Simulation summary

DFT (r2SCAN) run on CuAl₂ (space group #140), suspended (101)-oriented film, 1.12 nm in thickness,, 18 atomic planes, both sides ending in Al 0.34 Å above the adjacent Cu plane as cut, ordered H overlayer adsorbed on the upper side at 4.3 atoms nm⁻², current in the [010] direction at 300 K (remark: not checked against measurements; for the clean film: partly reconstructed from the ideal cut) finished: ballistic conductance normalized to the clean-film value in the same crystallographic direction = 0.831
DFT-PBEsol run on α-cristobalite SiO2(101) with 4.9 single silanols per nm², band of the O-H stretch of weakly hydrogen-bonded OH bonded to Si (3 modes per cell) at the reacting site before the step Mg-O-H* + HfCl4 → Mg-O-HfCl3* + HCl (earlier: MgCp2 binds at O-H and loses Cp as CpH, then H2O replaces the grafted group's Cp with OH, releasing CpH), 1.6 nm² cell (remark: not checked against measurements; other bonds also changed, which the equation doesn't show; rough, from few k-points) finished: infrared intensity per cell, sum of the two in-plane polarizations = 1900 km/mol
HSE06 on r2SCAN geometries run on MgZnO₂ (Pmc21) with F replacing 6.25% of the O atoms, i.e. 2.6×10²¹ F atoms per cm³, ordered alloy, periodic array of neutral dopants, site beside 2 Mg and 2 Zn, at the undoped r2SCAN lattice, site symmetry m, no spin-orbit coupling (remark: this method missed its lab check; another form is close in energy, and other methods may prefer it) finished: height of the Fermi level above the valence band top = 5.146 eV, energy upshift ΔE of the fundamental absorption edge = 1.330 eV, optical effective mass of electrons m*_opt = 0.554 m_e, Drude plasma frequency = 2.57 eV
DFT (r2SCAN) run on a Si dangling bond (backed by two Si and one O) near the interface of HfSiO4 on Si(001), 0.7 Å into the Si from interface 1, the upper (001) face of Si against HfSiO4, total charge 0, reaction: Si-H → bare Si + H in a nearby bond (remark: one path at one site in one model; only H's modes are counted; the same calculation in HSE06 missed its lab check) finished: vibrational zero-point term in the forward activation barrier for ¹H = -0.063 eV, change in forward barrier height due to zero-point energy, deuterated = -0.045 eV, ΔZPE of the reverse barrier with hydrogen = -0.055 eV, ZPVE correction to the reverse reaction barrier with D = -0.039 eV, zero-point energy correction to the reaction energy, with hydrogen = -0.008 eV, ZPE correction to the reaction energy (D) = -0.006 eV
harmonic transition-state theory on rev-vdW-DF2 run on decomposition of adsorbed SiH₃I to adsorbed SiH₂I and adsorbed H on silicon-terminated HfSi(210) (indexed with b < c < a) (remark: this method missed its lab check on barriers; the barrier may be far too high, as the path may not begin at the reactant's lowest pose; it probably has a faster way to split) finished: log₁₀ of the forward rate constant kf (s⁻¹) at 200 °C = 8.6, log₁₀ of the forward rate constant kf (s⁻¹) at 300 °C = 9.5, log₁₀ of the forward rate constant kf (s⁻¹) at 400 °C = 10.0, log10 of the reverse reaction rate per site in s⁻¹ at unit coverages and 300 °C = 9.4, log10 γ at 300 °C, γ = reaction probability per gas-surface collision = 0.0
r2SCAN+rVV10 run on isolated Ga adatom on the bare AlN(101̄0) surface finished: distance to the closest N atom at the energetically most favorable site = 2.07 Å, height above the topmost atom of the clean surface at the most stable adsorption site = 1.86 Å, Bader charge at the preferred adsorption site = 0.19 e, unsigned Hirshfeld spin moment of the adatom in its ground-state adsorption site = 0.48 μ_B
DFT (r2SCAN) run on amorphous Ga2O3, O atom (bonded to 3 Ga; 2.65 Å from the defect) at an O vacancy holding one H (charge +1; as H on metal; the missing O was bonded to 3 Ga; nearest metals Ga at 1.9 Å, Ga at 2.0 Å, Ga at 2.4 Å, Ga at 2.8 Å and Ga at 3.6 Å) (remark: not checked against measurements; a learned potential made the glass; without the cell's charged background, about 0.2 eV higher per unit of positive charge; with the core hole its sign may differ) finished: O 1s binding energy shift in the initial-state approximation, relative to the O mean in the pristine film = 0.31 eV, initial-state oxygen 1s core-electron binding energy minus that of the same atom without the defect = 0.32 eV
r2SCAN with HSE06 band edges run on HfZrO₄ (space group #4), K_Zr, alloy with ordered site occupancies (remark: a further charge may be stable) finished: maximum stable charge state, q_max = 1 e, lower end of the stable charge-state range = -3 e